Relaxed structures from a DFT study of P on C's site at the C core of the basal 30° Shockley partial in SiC (P63mc)

They can include metastable forms and reference structures, such as a clean host or a free molecule. Learned potentials proposed many of the starting structures, and made any amorphous part.

The defect in the dipole's cell (C447PSi448, charge +1), relaxed in r2SCAN:
896
Lattice="19.1785 -20.1684 -0.681 18.2296 20.1684 0.7312 0 0 12.3107" pbc="T T T"
Si 20.823 -2.2 0.132
C 15.41 -0.329 0.083
Si 12.121 0.374 0.074
C 17.266 -17.957 0.192
Si 20.826 -17.33 0.197
C 20.899 -5.353 0.241
Si 19.109 -4.73 0.227
C 19.056 -2.834 0.156
C 24.434 -2.8 0.184
Si 15.504 -2.221 0.19
Si 26.21 -2.137 0.196
C 15.55 -15.435 0.286
C 20.883 -15.44 0.25
Si 19.108 -14.808 0.26
C 19.139 -12.913 0.291
C 24.496 -12.917 0.315
Si 15.584 -12.291 0.325
Si 20.922 -12.287 0.292
C 15.593 -10.406 0.324
C 20.932 -10.397 0.303
Si 17.37 -9.774 0.302
Si 22.713 -9.76 0.324
C 17.364 -7.88 0.284
C 22.707 -7.86 0.317
Si 15.586 -7.265 0.297
Si 20.92 -7.244 0.283
C 15.566 -5.377 0.269
Si 13.788 -4.765 0.308
Si 24.475 -4.696 0.278
C 13.747 -2.865 0.27
C 13.805 -12.905 0.364
C 10.257 -10.393 0.427
C 26.287 -10.401 0.385
Si 12.037 -9.781 0.375
C 12.034 -7.896 0.355
Si 10.253 -7.297 0.416
Si 26.285 -7.21 0.392
C 10.249 -5.413 0.421
C 26.281 -5.299 0.359
Si 10.241 -2.542 0.386
Si 28.07 -9.765 0.452
C 28.067 -7.854 0.478
Si 8.455 -4.825 0.501
Si 29.895 -4.698 0.544
C 8.454 -2.947 0.548
C 31.672 -5.35 0.597
C 29.939 -2.802 0.604
C 3.214 -2.845 0.666
Si 4.987 -2.224 0.652
Si 31.752 -2.192 0.69
C 5.064 -0.326 0.749
Si 8.47 0.358 0.683
C 31.879 -0.297 0.837
Si 3.311 0.315 0.777
Si 35.416 0.321 0.838
Si 30.141 0.343 0.91
C 3.417 2.205 0.875
Si 7.013 2.831 0.948
C 8.809 2.173 1.009
C 30.202 2.242 1.025
Si 33.736 2.845 0.962
C 7.075 4.71 0.999
Si 5.289 5.354 0.967
Si 7.109 7.866 1.042
Si 28.48 2.97 1.142
Si 10.699 5.308 1.128
Si 32.016 5.373 1.069
C 10.69 7.217 1.126
C 28.49 4.826 1.163
Si 26.71 5.419 1.24
C 26.708 7.296 1.231
Si 12.474 7.859 1.208
Si 28.488 7.9 1.172
C 12.465 9.757 1.217
Si 24.925 10.394 1.227
C 24.927 12.276 1.223
Si 12.472 12.925 1.249
C 25 2.252 1.315
C 12.504 4.705 1.267
C 23.184 4.752 1.322
Si 16.083 5.354 1.329
Si 21.407 5.372 1.342
C 16.054 7.249 1.285
C 21.384 7.264 1.309
Si 17.83 7.878 1.305
Si 23.154 7.895 1.284
C 17.818 9.766 1.293
C 23.149 9.775 1.266
Si 14.249 10.393 1.262
Si 19.597 10.399 1.293
C 14.253 12.292 1.283
C 19.603 12.292 1.3
Si 17.826 12.915 1.309
Si 23.155 12.904 1.27
C 17.851 14.805 1.34
C 23.17 14.789 1.301
Si 16.078 15.439 1.339
Si 21.404 15.429 1.338
Si 25.076 0.352 1.436
C 14.352 2.193 1.424
C 19.712 2.216 1.427
Si 12.543 2.825 1.374
Si 17.927 2.84 1.427
Si 23.227 2.864 1.371
C 17.869 4.727 1.358
C 16.129 17.334 1.401
Si 17.917 17.964 1.418
C 23.346 -0.298 1.525
Si 19.817 0.321 1.534
C 17.998 19.859 1.496
C 18.069 -0.322 1.574
Si 14.507 0.301 1.621
C 19.926 -17.958 1.722
Si 18.161 -17.328 1.74
C 16.399 -2.847 1.729
C 21.733 -2.823 1.693
Si 18.159 -2.211 1.684
Si 23.505 -2.182 1.688
C 12.722 -0.351 1.719
C 18.212 -15.439 1.794
Si 16.443 -14.806 1.824
Si 21.784 -14.81 1.799
C 21.815 -12.913 1.829
Si 18.25 -12.29 1.835
C 18.26 -10.402 1.84
Si 20.039 -9.767 1.838
C 14.699 -7.886 1.846
C 20.032 -7.872 1.824
Si 18.25 -7.254 1.816
C 18.229 -5.365 1.779
C 23.583 -5.334 1.819
Si 16.447 -4.742 1.791
Si 21.785 -4.718 1.774
C 27.207 -2.721 1.815
Si 12.849 -2.244 1.806
C 16.47 -12.913 1.855
Si 12.924 -12.278 1.913
Si 23.602 -12.288 1.853
C 12.928 -10.4 1.906
C 23.609 -10.393 1.87
Si 14.705 -9.777 1.866
Si 25.393 -9.757 1.915
C 25.388 -7.847 1.92
Si 12.92 -7.28 1.883
Si 23.598 -7.229 1.861
C 12.905 -5.392 1.867
Si 27.191 -4.654 1.904
Si 9.364 -9.781 1.974
C 9.361 -7.903 1.961
Si 7.584 -7.291 2.026
Si 28.965 -7.222 2.034
Si 11.129 -4.8 1.962
C 11.093 -2.873 1.978
C 7.589 -5.415 2.054
C 28.975 -5.317 2.051
Si 5.829 -4.758 2.108
Si 7.644 -2.269 2.128
Si 29.052 -2.159 2.144
Si 32.58 -4.722 2.16
C 5.864 -2.86 2.167
C 32.63 -2.825 2.228
Si 2.34 -2.209 2.217
C 7.767 -0.366 2.236
Si 34.428 -2.201 2.267
C 2.413 -0.313 2.295
Si 0.658 0.32 2.317
Si 5.975 0.297 2.298
Si 27.636 0.549 2.347
C 34.518 -0.306 2.366
Si 32.759 0.329 2.402
Si 4.326 2.829 2.435
C 29.274 -0.294 2.455
C 6.108 2.184 2.451
C 32.843 2.219 2.496
C 4.387 4.719 2.49
Si 9.775 2.748 2.636
Si 31.091 2.86 2.566
C 9.79 4.656 2.631
C 31.124 4.749 2.614
Si 7.995 5.322 2.565
C 8.007 7.228 2.587
C 27.621 2.368 2.705
Si 29.37 5.416 2.694
C 29.376 7.294 2.703
Si 9.792 7.856 2.655
C 9.787 9.758 2.681
Si 11.569 10.396 2.747
Si 25.853 2.917 2.824
C 25.828 4.79 2.797
Si 13.403 5.344 2.807
Si 24.056 5.396 2.844
C 13.378 7.239 2.764
C 24.043 7.281 2.821
Si 15.158 7.872 2.812
Si 20.495 7.884 2.846
Si 25.818 7.9 2.777
C 15.145 9.762 2.808
C 20.486 9.77 2.83
C 25.815 9.775 2.759
Si 16.926 10.396 2.829
Si 22.261 10.4 2.81
C 11.569 12.302 2.773
C 16.931 12.292 2.843
C 22.266 12.289 2.812
Si 15.152 12.917 2.831
Si 20.493 12.913 2.84
C 11.606 2.143 2.893
C 22.36 2.229 2.929
C 15.195 4.718 2.869
C 20.53 4.736 2.893
Si 18.75 5.363 2.89
C 18.722 7.256 2.85
C 15.177 14.808 2.863
C 20.514 14.801 2.871
Si 18.745 15.435 2.888
C 18.791 17.33 2.946
C 26.056 -0.248 2.989
Si 22.452 0.335 3.045
C 17.046 2.207 2.976
Si 15.252 2.831 2.955
Si 20.583 2.848 2.952
C 15.43 -0.336 3.142
C 20.706 -0.312 3.092
Si 17.172 0.312 3.093
C 19.055 -2.835 3.237
Si 20.821 -2.199 3.212
C 17.266 -17.957 3.27
Si 20.826 -17.33 3.274
C 20.883 -15.44 3.328
Si 19.108 -14.808 3.338
C 15.569 -5.378 3.345
C 20.898 -5.354 3.32
Si 19.109 -4.73 3.307
C 13.753 -2.87 3.331
C 24.45 -2.787 3.26
Si 15.506 -2.226 3.259
Si 26.238 -2.118 3.28
Si 11.803 0.264 3.295
C 15.551 -15.434 3.363
C 13.806 -12.905 3.441
C 19.139 -12.913 3.369
C 24.497 -12.92 3.393
Si 15.584 -12.29 3.401
Si 20.923 -12.288 3.37
C 15.593 -10.406 3.4
C 20.931 -10.397 3.38
Si 17.37 -9.774 3.379
Si 22.713 -9.761 3.402
C 12.034 -7.897 3.433
C 17.364 -7.881 3.36
C 22.706 -7.861 3.396
Si 15.587 -7.266 3.375
Si 20.92 -7.244 3.362
C 26.283 -5.299 3.434
Si 13.792 -4.765 3.385
Si 24.481 -4.689 3.355
C 10.256 -10.392 3.505
C 26.287 -10.401 3.463
Si 12.037 -9.781 3.452
Si 28.07 -9.765 3.53
Si 10.251 -7.301 3.488
Si 26.285 -7.21 3.469
C 10.245 -5.428 3.497
C 28.067 -7.854 3.555
Si 8.473 -4.8 3.586
Si 29.893 -4.699 3.626
C 8.472 -2.919 3.646
Si 10.227 -2.324 3.604
C 31.672 -5.35 3.675
C 3.212 -2.845 3.74
C 29.935 -2.803 3.694
Si 4.986 -2.223 3.725
Si 31.747 -2.187 3.775
C 5.06 -0.327 3.805
Si 3.309 0.315 3.841
C 31.859 -0.293 3.933
Si 8.586 0.269 3.858
Si 35.417 0.321 3.916
Si 30.101 0.352 4.005
C 3.418 2.204 3.953
Si 7.026 2.81 4.029
Si 33.736 2.846 4.039
Si 5.293 5.349 4.045
C 10.217 -0.507 4.144
C 8.807 2.142 4.093
C 30.204 2.24 4.109
C 7.078 4.699 4.078
Si 32.017 5.373 4.147
Si 7.109 7.866 4.121
Si 28.474 2.926 4.229
C 28.486 4.802 4.244
Si 10.702 5.306 4.202
C 10.691 7.216 4.203
C 12.505 4.693 4.332
Si 26.712 5.413 4.318
C 26.709 7.293 4.309
Si 12.474 7.86 4.286
Si 28.487 7.903 4.25
C 12.465 9.757 4.295
C 23.149 9.775 4.343
Si 14.249 10.393 4.34
Si 24.925 10.394 4.306
C 24.926 12.276 4.303
Si 12.472 12.925 4.327
Si 23.155 12.904 4.347
C 25 2.261 4.389
Si 12.543 2.803 4.428
Si 23.228 2.865 4.446
C 17.868 4.726 4.437
C 23.183 4.753 4.399
Si 16.082 5.353 4.407
Si 21.407 5.373 4.419
C 16.054 7.248 4.363
C 21.384 7.265 4.387
Si 17.83 7.878 4.383
Si 23.154 7.894 4.361
C 17.818 9.766 4.37
Si 19.597 10.399 4.37
C 14.253 12.292 4.36
C 19.602 12.292 4.378
Si 17.826 12.915 4.387
C 17.851 14.805 4.418
C 23.169 14.79 4.376
Si 16.079 15.438 4.417
Si 21.404 15.429 4.414
Si 25.116 0.369 4.497
C 14.362 2.192 4.493
C 19.71 2.215 4.506
Si 17.924 2.838 4.505
C 16.13 17.333 4.478
Si 17.917 17.964 4.496
C 23.367 -0.289 4.586
Si 19.809 0.32 4.614
C 17.997 19.859 4.575
C 12.853 -0.367 4.745
C 18.055 -0.321 4.656
Si 14.548 0.299 4.662
C 19.927 -17.959 4.8
Si 18.161 -17.329 4.818
C 16.392 -2.845 4.809
C 21.738 -2.82 4.768
Si 18.154 -2.21 4.763
Si 23.51 -2.174 4.761
C 18.212 -15.439 4.872
Si 16.443 -14.806 4.902
Si 21.784 -14.809 4.877
C 16.469 -12.913 4.933
C 21.815 -12.912 4.907
Si 18.25 -12.29 4.913
Si 23.603 -12.291 4.93
C 18.259 -10.402 4.917
C 23.609 -10.395 4.948
Si 14.708 -9.781 4.944
Si 20.038 -9.768 4.916
C 14.707 -7.896 4.923
C 20.031 -7.872 4.902
Si 18.249 -7.255 4.894
Si 23.599 -7.229 4.937
C 12.93 -5.422 4.942
C 18.226 -5.365 4.857
C 23.584 -5.335 4.893
Si 16.444 -4.741 4.869
Si 21.787 -4.717 4.851
C 27.198 -2.731 4.897
Si 12.879 -2.264 4.877
Si 12.924 -12.278 4.991
C 12.929 -10.399 4.983
Si 25.393 -9.757 4.993
C 9.362 -7.897 5.041
C 25.389 -7.846 4.998
Si 12.932 -7.292 4.96
Si 11.157 -4.845 5.019
Si 27.189 -4.657 4.982
C 11.17 -3.012 5.019
Si 9.364 -9.778 5.053
Si 7.585 -7.284 5.102
Si 28.965 -7.224 5.113
C 7.588 -5.408 5.126
C 28.973 -5.321 5.13
Si 5.824 -4.759 5.185
Si 32.581 -4.723 5.237
C 5.839 -2.87 5.244
Si 7.596 -2.253 5.202
Si 29.022 -2.148 5.223
C 32.635 -2.828 5.304
Si 2.345 -2.209 5.295
Si 34.43 -2.201 5.343
C 7.607 -0.358 5.301
C 2.424 -0.313 5.373
C 34.524 -0.306 5.441
Si 0.663 0.319 5.395
Si 5.918 0.305 5.374
C 29.162 -0.263 5.516
Si 32.771 0.33 5.471
C 6.095 2.189 5.53
Si 4.325 2.835 5.513
C 32.847 2.22 5.573
Si 31.095 2.862 5.64
C 4.385 4.722 5.568
Si 8.001 5.315 5.639
Si 9.801 2.746 5.694
C 9.797 4.655 5.706
C 31.126 4.751 5.691
C 8.008 7.224 5.664
Si 9.793 7.854 5.733
C 27.592 2.372 5.778
Si 29.371 5.419 5.763
C 13.376 7.232 5.84
C 29.377 7.295 5.777
C 9.787 9.757 5.758
C 25.815 9.776 5.836
Si 11.569 10.396 5.824
C 10.245 -0.516 5.901
Si 25.839 2.927 5.899
C 15.193 4.715 5.948
C 25.822 4.797 5.877
Si 13.398 5.332 5.881
Si 24.052 5.399 5.922
C 18.723 7.256 5.928
C 24.042 7.283 5.898
Si 15.156 7.869 5.889
Si 20.495 7.884 5.924
Si 25.818 7.9 5.854
C 15.144 9.76 5.885
C 20.486 9.77 5.908
Si 16.926 10.395 5.907
Si 22.261 10.401 5.887
C 11.569 12.302 5.851
C 16.931 12.291 5.92
C 22.266 12.29 5.889
Si 15.152 12.916 5.909
Si 20.493 12.914 5.917
C 15.178 14.807 5.94
C 20.515 14.802 5.949
C 25.949 -0.285 6.046
C 11.641 2.156 5.956
C 22.364 2.23 6.006
Si 15.245 2.827 6.028
Si 20.585 2.848 6.028
C 20.531 4.736 5.97
Si 18.751 5.363 5.967
Si 18.746 15.436 5.966
C 18.792 17.331 6.024
Si 22.465 0.335 6.113
Si 27.591 0.553 6.141
C 17.042 2.207 6.055
C 15.408 -0.332 6.235
C 20.716 -0.312 6.164
Si 11.874 0.267 6.192
Si 17.159 0.312 6.183
C 17.266 -17.957 6.348
C 19.058 -2.835 6.312
C 24.434 -2.8 6.339
Si 15.501 -2.222 6.344
Si 20.824 -2.2 6.287
Si 20.827 -17.33 6.352
C 15.55 -15.435 6.441
C 20.884 -15.441 6.406
Si 19.109 -14.808 6.416
C 19.139 -12.913 6.446
Si 20.923 -12.288 6.447
C 17.363 -7.88 6.439
Si 20.92 -7.244 6.439
C 15.566 -5.378 6.424
C 20.9 -5.354 6.397
Si 19.111 -4.73 6.383
Si 24.475 -4.696 6.433
C 13.749 -2.866 6.424
Si 26.21 -2.137 6.352
C 13.805 -12.905 6.519
C 24.501 -12.925 6.471
Si 15.584 -12.29 6.48
C 15.593 -10.405 6.48
C 20.932 -10.398 6.458
C 26.287 -10.402 6.541
Si 12.037 -9.779 6.53
Si 17.37 -9.774 6.457
Si 22.713 -9.761 6.479
C 12.033 -7.896 6.51
C 22.707 -7.861 6.473
Si 15.585 -7.265 6.453
Si 26.285 -7.21 6.548
C 26.281 -5.299 6.514
Si 13.788 -4.761 6.463
Si 10.25 -2.323 6.487
C 10.257 -10.394 6.582
Si 28.07 -9.765 6.607
C 28.067 -7.855 6.633
Si 10.252 -7.294 6.571
C 10.248 -5.42 6.573
Si 8.477 -4.79 6.651
Si 29.895 -4.698 6.699
C 8.486 -2.908 6.692
Si 8.66 0.249 6.746
C 31.672 -5.35 6.752
C 3.213 -2.845 6.822
C 29.939 -2.802 6.759
Si 4.987 -2.223 6.806
Si 31.752 -2.192 6.845
C 5.057 -0.328 6.901
Si 3.31 0.314 6.932
C 31.879 -0.297 6.992
Si 35.414 0.321 6.994
C 3.419 2.204 7.031
Si 30.141 0.343 7.066
Si 7.045 2.791 7.097
Si 33.736 2.845 7.117
Si 5.299 5.341 7.122
C 8.848 2.114 7.15
C 30.202 2.242 7.181
C 7.089 4.686 7.154
Si 32.016 5.373 7.225
Si 7.11 7.864 7.197
Si 28.48 2.97 7.297
C 28.49 4.826 7.318
Si 10.701 5.303 7.28
C 10.691 7.214 7.281
Si 28.488 7.9 7.327
C 12.501 4.689 7.414
Si 26.71 5.418 7.396
C 16.054 7.248 7.439
C 26.708 7.295 7.387
Si 12.474 7.858 7.362
Si 23.154 7.895 7.44
C 12.465 9.756 7.372
C 17.818 9.766 7.448
C 23.149 9.775 7.421
Si 14.249 10.392 7.418
Si 19.596 10.399 7.448
Si 24.925 10.395 7.383
C 14.253 12.292 7.438
C 24.926 12.278 7.378
Si 12.472 12.925 7.404
Si 23.155 12.905 7.425
C 25 2.252 7.47
Si 12.535 2.796 7.504
Si 23.227 2.864 7.526
C 17.869 4.727 7.513
C 23.184 4.752 7.477
Si 16.083 5.354 7.482
Si 21.407 5.373 7.498
C 21.385 7.264 7.465
Si 17.83 7.878 7.46
C 19.602 12.292 7.455
Si 17.826 12.915 7.464
C 17.85 14.805 7.495
C 23.17 14.79 7.456
Si 16.078 15.438 7.495
Si 21.404 15.429 7.493
Si 25.077 0.352 7.592
C 14.349 2.191 7.575
C 19.712 2.216 7.581
Si 17.927 2.839 7.579
C 16.129 17.334 7.556
Si 17.916 17.964 7.573
C 18.071 -0.322 7.724
C 23.346 -0.298 7.681
Si 14.474 0.3 7.743
Si 19.818 0.321 7.687
C 17.995 19.859 7.652
C 21.733 -2.823 7.849
Si 18.159 -2.211 7.838
Si 23.505 -2.182 7.844
C 12.685 -0.353 7.829
C 19.926 -17.959 7.877
Si 18.161 -17.328 7.895
C 18.212 -15.439 7.949
C 18.229 -5.366 7.934
Si 16.448 -4.743 7.944
Si 21.785 -4.718 7.93
C 16.4 -2.849 7.882
Si 16.443 -14.806 7.979
Si 21.787 -14.813 7.954
C 16.47 -12.913 8.01
C 21.817 -12.915 7.984
Si 18.25 -12.29 7.99
Si 23.604 -12.291 8.007
C 18.26 -10.402 7.995
C 23.609 -10.395 8.025
Si 14.704 -9.775 8.021
Si 20.039 -9.768 7.993
C 14.696 -7.884 8.001
C 20.032 -7.872 7.979
Si 12.917 -7.274 8.036
Si 18.25 -7.254 7.971
Si 23.598 -7.229 8.016
C 12.899 -5.385 8.019
C 23.583 -5.334 7.974
C 27.207 -2.721 7.971
Si 12.839 -2.24 7.952
Si 12.924 -12.278 8.069
C 12.928 -10.4 8.061
Si 9.363 -9.781 8.129
Si 25.393 -9.758 8.07
C 9.36 -7.904 8.115
C 25.388 -7.847 8.076
Si 11.12 -4.774 8.088
Si 27.192 -4.654 8.059
C 11.078 -2.849 8.089
Si 7.587 -7.282 8.176
Si 28.965 -7.222 8.19
C 7.595 -5.403 8.2
C 28.975 -5.318 8.207
Si 5.832 -4.754 8.26
Si 32.58 -4.722 8.316
C 5.868 -2.859 8.319
Si 7.651 -2.263 8.268
Si 29.052 -2.159 8.299
C 7.789 -0.368 8.335
C 32.63 -2.825 8.384
Si 2.34 -2.209 8.372
Si 34.428 -2.201 8.422
C 2.411 -0.314 8.449
Si 5.998 0.29 8.425
C 34.517 -0.306 8.522
Si 0.657 0.319 8.472
Si 27.637 0.55 8.503
C 29.274 -0.294 8.61
Si 32.759 0.329 8.558
C 6.119 2.176 8.603
Si 4.335 2.824 8.587
C 4.391 4.715 8.645
C 32.843 2.219 8.652
Si 31.091 2.86 8.722
Si 8 5.314 8.716
C 8.008 7.223 8.742
Si 9.785 2.735 8.774
C 9.793 4.648 8.784
C 31.124 4.749 8.77
Si 29.37 5.416 8.849
Si 9.792 7.854 8.81
C 9.787 9.757 8.836
C 27.621 2.368 8.86
C 13.377 7.236 8.916
C 29.376 7.294 8.859
Si 25.818 7.9 8.932
C 25.815 9.774 8.913
Si 11.569 10.395 8.902
C 11.569 12.301 8.928
Si 25.853 2.917 8.98
C 15.196 4.717 9.022
C 20.53 4.736 9.048
C 25.828 4.79 8.953
Si 13.402 5.34 8.952
Si 18.749 5.362 9.045
Si 24.056 5.396 9
C 18.722 7.256 9.006
C 24.043 7.281 8.976
Si 15.157 7.87 8.966
Si 20.495 7.884 9.001
C 15.145 9.761 8.963
C 20.486 9.77 8.985
Si 16.926 10.396 8.985
Si 22.261 10.4 8.965
C 16.931 12.292 8.998
C 22.266 12.289 8.966
Si 15.152 12.916 8.987
Si 20.493 12.913 8.995
C 15.177 14.808 9.018
C 20.513 14.801 9.026
Si 18.745 15.435 9.044
C 26.056 -0.248 9.145
C 11.62 2.148 9.051
C 17.047 2.207 9.128
C 22.36 2.23 9.084
Si 15.253 2.83 9.1
Si 20.582 2.848 9.106
C 18.79 17.329 9.102
C 20.705 -0.312 9.246
Si 17.171 0.312 9.236
Si 22.452 0.335 9.201
C 15.428 -0.336 9.271
C 17.266 -17.957 9.425
Si 20.828 -17.331 9.427
C 19.054 -2.835 9.392
C 24.45 -2.787 9.416
Si 15.504 -2.225 9.407
Si 20.82 -2.199 9.367
Si 26.238 -2.118 9.435
Si 11.832 0.277 9.397
C 15.551 -15.435 9.518
C 20.884 -15.441 9.482
Si 19.109 -14.808 9.493
C 19.139 -12.913 9.524
C 24.498 -12.921 9.548
Si 20.923 -12.288 9.524
C 20.931 -10.397 9.535
Si 17.37 -9.774 9.534
C 17.364 -7.88 9.515
Si 15.586 -7.265 9.529
Si 20.92 -7.244 9.517
C 15.567 -5.378 9.499
C 20.898 -5.354 9.476
Si 13.79 -4.764 9.534
Si 19.109 -4.73 9.462
Si 24.481 -4.689 9.51
C 13.749 -2.868 9.481
C 13.806 -12.905 9.597
Si 15.584 -12.29 9.556
C 15.593 -10.405 9.554
C 26.287 -10.402 9.618
Si 12.037 -9.78 9.606
Si 22.713 -9.761 9.556
C 12.034 -7.896 9.587
C 22.706 -7.862 9.55
Si 10.252 -7.299 9.637
Si 26.285 -7.21 9.624
C 10.246 -5.425 9.639
C 26.283 -5.299 9.59
C 10.256 -10.392 9.66
Si 28.07 -9.765 9.684
C 28.067 -7.854 9.71
Si 8.472 -4.801 9.738
Si 10.232 -2.352 9.708
C 31.672 -5.35 9.831
Si 29.893 -4.699 9.782
C 8.472 -2.917 9.799
C 29.935 -2.803 9.849
C 3.215 -2.845 9.894
Si 4.989 -2.224 9.874
Si 31.747 -2.187 9.93
C 5.068 -0.327 9.944
Si 8.56 0.276 9.943
Si 3.313 0.314 9.989
C 10.221 -0.502 10.121
C 31.859 -0.294 10.089
Si 35.417 0.321 10.071
C 3.421 2.203 10.105
Si 30.101 0.352 10.161
C 8.812 2.136 10.24
Si 7.027 2.809 10.18
Si 33.736 2.846 10.194
C 7.081 4.697 10.233
Si 5.294 5.348 10.2
C 30.204 2.24 10.265
Si 32.017 5.373 10.302
Si 7.109 7.865 10.274
Si 28.474 2.927 10.384
C 28.486 4.802 10.4
Si 10.702 5.304 10.354
C 10.691 7.215 10.358
Si 12.475 7.858 10.439
Si 28.487 7.903 10.405
C 12.465 9.756 10.45
C 25 2.261 10.544
C 12.51 4.703 10.484
Si 26.712 5.413 10.474
C 16.053 7.247 10.517
C 21.384 7.265 10.542
C 26.709 7.293 10.464
Si 17.83 7.878 10.538
Si 23.154 7.895 10.517
C 17.818 9.766 10.526
C 23.149 9.775 10.498
Si 14.249 10.392 10.495
Si 19.596 10.399 10.526
Si 24.925 10.395 10.459
C 14.253 12.292 10.516
C 19.602 12.292 10.533
C 24.926 12.277 10.453
Si 12.472 12.924 10.482
Si 17.826 12.915 10.542
Si 23.155 12.905 10.5
C 23.17 14.79 10.528
C 14.371 2.195 10.646
Si 12.559 2.823 10.572
Si 23.227 2.865 10.601
C 17.867 4.726 10.592
C 23.183 4.753 10.554
Si 16.081 5.352 10.561
Si 21.407 5.373 10.575
C 17.851 14.805 10.573
Si 16.079 15.438 10.572
Si 21.404 15.429 10.568
C 16.13 17.333 10.633
C 23.366 -0.289 10.741
Si 25.116 0.369 10.652
C 19.709 2.215 10.661
Si 17.924 2.838 10.659
Si 17.917 17.964 10.651
C 17.998 19.859 10.731
C 18.051 -0.32 10.807
Si 14.581 0.302 10.795
Si 19.807 0.32 10.768
C 21.737 -2.82 10.924
Si 18.152 -2.21 10.917
Si 23.509 -2.174 10.916
C 12.886 -0.36 10.868
C 19.928 -17.96 10.954
Si 18.162 -17.329 10.973
C 18.213 -15.439 11.027
Si 21.782 -14.808 11.032
Si 18.248 -7.254 11.048
C 18.225 -5.364 11.012
C 23.584 -5.334 11.048
Si 16.442 -4.74 11.023
Si 21.787 -4.716 11.006
C 16.388 -2.843 10.962
Si 12.889 -2.267 11.029
Si 16.443 -14.806 11.057
C 16.469 -12.913 11.088
C 21.815 -12.912 11.062
Si 12.924 -12.278 11.146
Si 18.25 -12.29 11.068
Si 23.602 -12.288 11.084
C 12.929 -10.398 11.138
C 18.259 -10.402 11.072
C 23.609 -10.393 11.102
Si 14.709 -9.782 11.099
Si 20.038 -9.768 11.071
Si 25.393 -9.757 11.147
C 14.708 -7.897 11.078
C 20.03 -7.871 11.057
Si 12.935 -7.297 11.114
Si 23.599 -7.229 11.092
C 12.934 -5.427 11.096
Si 27.189 -4.657 11.137
C 27.198 -2.731 11.052
Si 9.365 -9.777 11.208
C 9.364 -7.894 11.194
C 25.389 -7.846 11.153
Si 11.163 -4.865 11.157
C 11.171 -3.027 11.152
Si 7.584 -7.29 11.254
Si 28.965 -7.224 11.268
C 7.583 -5.416 11.276
C 28.973 -5.321 11.285
Si 5.82 -4.762 11.338
Si 32.581 -4.723 11.392
C 5.838 -2.871 11.398
Si 7.593 -2.266 11.356
Si 2.347 -2.209 11.449
Si 29.022 -2.148 11.378
C 7.606 -0.354 11.441
C 32.635 -2.828 11.459
Si 34.43 -2.201 11.499
C 2.43 -0.313 11.526
Si 0.666 0.318 11.549
Si 5.903 0.306 11.516
C 34.524 -0.306 11.596
Si 32.771 0.331 11.627
C 29.162 -0.263 11.671
C 6.094 2.192 11.683
C 32.847 2.22 11.729
Si 4.32 2.837 11.666
C 4.383 4.724 11.722
Si 31.095 2.863 11.796
C 31.126 4.751 11.847
Si 7.998 5.32 11.793
C 8.008 7.226 11.819
C 27.591 2.372 11.933
Si 9.794 2.75 11.851
C 9.798 4.655 11.862
Si 29.371 5.419 11.918
C 29.377 7.295 11.933
Si 9.793 7.855 11.887
C 9.787 9.758 11.913
P 10.24 -0.478 11.991
C 25.822 4.797 12.032
Si 13.4 5.338 12.038
C 13.376 7.235 11.996
Si 15.157 7.87 12.045
Si 25.818 7.901 12.009
C 15.144 9.761 12.04
C 25.816 9.777 11.991
Si 11.57 10.396 11.979
Si 22.262 10.4 12.042
C 11.569 12.301 12.006
C 22.267 12.291 12.044
C 11.675 2.201 12.119
Si 25.839 2.928 12.054
C 15.193 4.716 12.104
C 20.53 4.736 12.125
Si 18.75 5.362 12.122
Si 24.052 5.399 12.077
C 18.722 7.256 12.083
C 24.042 7.284 12.054
Si 20.495 7.884 12.079
C 20.486 9.77 12.063
Si 16.926 10.396 12.062
C 16.931 12.291 12.076
Si 15.152 12.916 12.064
Si 20.493 12.914 12.072
C 15.178 14.807 12.096
C 20.515 14.802 12.103
Si 18.746 15.436 12.121
C 25.949 -0.285 12.201
C 17.043 2.207 12.212
C 22.363 2.23 12.162
Si 15.249 2.83 12.185
Si 20.584 2.848 12.184
C 18.794 17.331 12.179
C 20.713 -0.312 12.319
Si 17.163 0.313 12.339
Si 22.463 0.335 12.268
Si 27.591 0.553 12.296
